Formula, Symmetry, Theory, Result
La2AuZn3Ge4, P-4m2, DFT (r2SCAN), La 5d orbital occupancy per atom 2.2; normalized first moment of the occupied La 5d projected density of states about EF -3.17 eV; La 4f orbital occupancy per atom 0.2; normalized first moment of the occupied La 4f projected density of states about EF -1.77 eV; Au 5d orbital occupancy per atom 9.6; normalized first moment of the occupied Au 5d projected density of states about EF -5.42 eV
trigonal Rb3PbGe2Cl9, "P-3m1, no. 164", r²SCAN+rVV10, Rb 4p orbital occupancy per atom 6.0; occupied Rb 4p band centre relative to the VBM -11.70 eV; Pb 6s orbital occupancy per atom 1.9; occupied Pb 6s band centre relative to the VBM -7.84 eV; Pb 6p orbital occupancy per atom 1.4; Ge 4s orbital occupancy per atom 1.9
GdCmZr2O7, Imma, DFT (r2SCAN), occupation number n_5f per Cm atom 7.1; center of gravity of occupied Cm 5f states relative to the valence band edge Ev -1.05 eV; Zr 4d orbital occupancy per atom 1.7; occupied Zr 4d band centre relative to the VBM -3.74 eV; O 2p orbital occupancy per atom 4.9; occupied O 2p band centre relative to the VBM -2.68 eV
C10H18MnN2O8, P21/c, r²SCAN+rVV10, N 2p orbital occupancy per atom 2.9; occupied N 2p band centre relative to the VBM -6.07 eV; H 1s orbital occupancy per atom 0.6; occupied H 1s band centre relative to the VBM -7.17 eV; Mn 3d orbital occupancy per atom 5.2; occupied Mn 3d band centre relative to the VBM -1.68 eV
C4H9NO, P21/c, r²SCAN+rVV10, N 2p orbital occupancy per atom 4.1; occupied N 2p band centre relative to the VBM -4.65 eV
orthorhombic Y2FeRuO7, "Imma, no. 74", r²SCAN+U, Y 4d orbital occupancy per atom 1.1; normalized first moment of the occupied Y 4d projected density of states about EF -4.16 eV; Fe 3d orbital occupancy per atom 5.6; normalized first moment of the occupied Fe 3d projected density of states about EF -6.45 eV; Ru 4d orbital occupancy per atom 5.5; normalized first moment of the occupied Ru 4d projected density of states about EF -4.87 eV
NbFe3B2, Cmmm, DFT (r2SCAN), Nb 4d orbital occupancy per atom 4.1; normalized first moment of the occupied Nb 4d projected density of states about EF -2.64 eV; Fe 3d orbital occupancy per atom 6.8; normalized first moment of the occupied Fe 3d projected density of states about EF -2.67 eV; B 2p orbital occupancy per atom 2.7; normalized first moment of the occupied B 2p projected density of states about EF -4.32 eV
monoclinic BaGdI4, "C2/c, no. 15", r²SCAN+rVV10, Ba 5p orbital occupancy per atom 6.0; occupied Ba 5p band centre relative to the VBM -15.56 eV; Gd 5d orbital occupancy per atom 2.1; Gd 4f orbital occupancy per atom 7.1; occupied Gd 4f band centre relative to the VBM -6.41 eV; I 5p orbital occupancy per atom 5.5
tetragonal Hf2TiAlN, "P4/mmm, no. 123", DFT (r2SCAN), N 2p orbital occupancy per atom 4.1; normalized first moment of the occupied N 2p projected density of states about EF -5.66 eV
hexagonal Zr3CoAl3Sn2, "P-62m, no. 189", DFT (r2SCAN), Zr 4d orbital occupancy per atom 3.2; normalized first moment of the occupied Zr 4d projected density of states about EF -2.23 eV; Co 3d orbital occupancy per atom 7.9; normalized first moment of the occupied Co 3d projected density of states about EF -2.27 eV; Al 3p orbital occupancy per atom 2.2; normalized first moment of the occupied Al 3p projected density of states about EF -3.78 eV
orthorhombic ordered Ba0.5Ca1.5Ga, "Cmmm, no. 65", DFT (r2SCAN), Ba 5p orbital occupancy per atom 6.0; normalized first moment of the occupied Ba 5p projected density of states about EF -14.56 eV; Ga 4s orbital occupancy per atom 1.7; normalized first moment of the occupied Ga 4s projected density of states about EF -5.79 eV; Ga 4p orbital occupancy per atom 3.2; normalized first moment of the occupied Ga 4p projected density of states about EF -1.05 eV
tetragonal SrYNiO4, "I4mm, no. 107", r²SCAN+U, Y 4d orbital occupancy per atom 1.2; normalized first moment of the occupied Y 4d projected density of states about EF -3.14 eV; Ni 3d orbital occupancy per atom 8.1; normalized first moment of the occupied Ni 3d projected density of states about EF -3.91 eV; O 2p orbital occupancy per atom 5.1; normalized first moment of the occupied O 2p projected density of states about EF -2.90 eV
La4Pd12Ga, Im-3m, DFT (r2SCAN), Ga 4s orbital occupancy per atom 1.2; normalized first moment of the occupied Ga 4s projected density of states about EF -7.40 eV; Ga 4p orbital occupancy per atom 2.2; normalized first moment of the occupied Ga 4p projected density of states about EF -3.14 eV
monoclinic Hg2TcI8, "C2/m, no. 12", r²SCAN+rVV10, Hg 5d orbital occupancy per atom 10; occupied Hg 5d band centre relative to the VBM -6.43 eV; Tc 4d orbital occupancy per atom 5.6; occupied Tc 4d band centre relative to the VBM -2.97 eV; I 5p orbital occupancy per atom 5.3; occupied I 5p band centre relative to the VBM -1.88 eV
BaZnF4, Pnma, DFT (r2SCAN), Ba 5p orbital occupancy per atom 6.0; occupied Ba 5p band centre relative to the VBM -9.52 eV; Zn 3d orbital occupancy per atom 10; occupied Zn 3d band centre relative to the VBM -3.09 eV; F 2p orbital occupancy per atom 5.8; occupied F 2p band centre relative to the VBM -2.42 eV
orthorhombic Na2NHSO3, "Pccn, no. 56", DFT (r2SCAN), O 2p orbital occupancy per atom 5.0; occupied O 2p band centre relative to the VBM -3.28 eV
cubic K3HTe, "Pm-3m, no. 221", r²SCAN+rVV10, K 3p orbital occupancy per atom 6.0; occupied K 3p band centre relative to the VBM -13.64 eV; H 1s orbital occupancy per atom 1.6; occupied H 1s band centre relative to the VBM -1.29 eV; Te 5s orbital occupancy per atom 1.8; occupied Te 5s band centre relative to the VBM -8.89 eV
monoclinic La6Sb2Te3S, "C2/m, no. 12", r²SCAN+rVV10, S 3p orbital occupancy per atom 4.5; normalized first moment of the occupied S 3p projected density of states about EF -4.69 eV
orthorhombic ZrGeTeSe3, "Cmc21, no. 36", r²SCAN+rVV10, Zr 4d orbital occupancy per atom 2.9; Ge 4s orbital occupancy per atom 1.6; occupied Ge 4s band centre relative to the VBM -8.15 eV; Ge 4p orbital occupancy per atom 2.2; Te 5s orbital occupancy per atom 1.8; occupied Te 5s band centre relative to the VBM -11.34 eV
Zr3PdAu2Al3, P-62m, DFT (r2SCAN), Zr 4d orbital occupancy per atom 3.0; normalized first moment of the occupied Zr 4d projected density of states about EF -2.21 eV; Pd 4d orbital occupancy per atom 9.2; normalized first moment of the occupied Pd 4d projected density of states about EF -4.30 eV; Au 5d orbital occupancy per atom 9.4; normalized first moment of the occupied Au 5d projected density of states about EF -5.70 eV
tetragonal Nb6RhPd, "I4/mmm, no. 139", DFT (r2SCAN), Nb 4d orbital occupancy per atom 4.2; normalized first moment of the occupied Nb 4d projected density of states about EF -2.19 eV; Rh 4d orbital occupancy per atom 8.2; normalized first moment of the occupied Rh 4d projected density of states about EF -3.13 eV; Pd 4d orbital occupancy per atom 9.1; normalized first moment of the occupied Pd 4d projected density of states about EF -4.01 eV
hexagonal SrGaPO, "P63mc, no. 186", DFT (r2SCAN), Ga 4s orbital occupancy per atom 0.9; occupied Ga 4s band centre relative to the VBM -6.61 eV; Ga 4p orbital occupancy per atom 1.6; occupied Ga 4p band centre relative to the VBM -4.34 eV; P 3p orbital occupancy per atom 4.1; occupied P 3p band centre relative to the VBM -1.89 eV
La2CuTe4, P21, r²SCAN+rVV10, La 5d orbital occupancy per atom 2.0; La 4f orbital occupancy per atom 0.2; normalized first moment of the occupied La 4f projected density of states about EF -2.12 eV; Cu 3d orbital occupancy per atom 9.8; normalized first moment of the occupied Cu 3d projected density of states about EF -3.00 eV; Te 5s orbital occupancy per atom 1.7
orthorhombic CaMg2Rh, "Cmcm, no. 63", DFT (r2SCAN), Rh 4d orbital occupancy per atom 9.1; normalized first moment of the occupied Rh 4d projected density of states about EF -1.95 eV
RbTlSiSe3, C2/m, r²SCAN+rVV10, Se 4p orbital occupancy per atom 4.6; occupied Se 4p band centre relative to the VBM -1.91 eV
tetragonal ZrPd9Te2, "P4/mmm, no. 123", DFT (r2SCAN), Te 5p orbital occupancy per atom 3.9; normalized first moment of the occupied Te 5p projected density of states about EF -4.89 eV
Zr6FeSb2, P-62m, DFT (r2SCAN), Sb 5p orbital occupancy per atom 3.6; normalized first moment of the occupied Sb 5p projected density of states about EF -3.61 eV
Mg2NiRh, Fm-3m, DFT (r2SCAN), Ni 3d orbital occupancy per atom 9.1; normalized first moment of the occupied Ni 3d projected density of states about EF -1.24 eV; Rh 4d orbital occupancy per atom 9.0; normalized first moment of the occupied Rh 4d projected density of states about EF -2.02 eV
Sr3Ga3Ge2NbO14, P321, DFT (r2SCAN), Ge 4p orbital occupancy per atom 1.0; occupied Ge 4p band centre relative to the VBM -3.42 eV; Nb 4d orbital occupancy per atom 2.4; occupied Nb 4d band centre relative to the VBM -3.16 eV; O 2p orbital occupancy per atom 5.0; occupied O 2p band centre relative to the VBM -1.77 eV
K2Cu2TeO6, C2/m, r²SCAN+U, Te 5p orbital occupancy per atom 1.3; occupied Te 5p band centre relative to the VBM -5.35 eV; O 2p orbital occupancy per atom 5.1; occupied O 2p band centre relative to the VBM -2.57 eV
GdCo2CmO6, Pmc21, r²SCAN+U, occupation number n_6d per Cm atom 1.2; center of gravity of occupied Cm 6d states relative to the valence band edge Ev -3.58 eV; occupation number n_5f per Cm atom 7.1; center of gravity of occupied Cm 5f states relative to the valence band edge Ev -0.76 eV; O 2p orbital occupancy per atom 4.9; occupied O 2p band centre relative to the VBM -3.11 eV
orthorhombic Fe3GaAl2, "Pmmm, no. 47", DFT (r2SCAN), Fe 3d orbital occupancy per atom 6.9; normalized first moment of the occupied Fe 3d projected density of states about EF -2.40 eV; Ga 4s orbital occupancy per atom 1.1; normalized first moment of the occupied Ga 4s projected density of states about EF -7.64 eV; Ga 4p orbital occupancy per atom 2.5; normalized first moment of the occupied Ga 4p projected density of states about EF -4.31 eV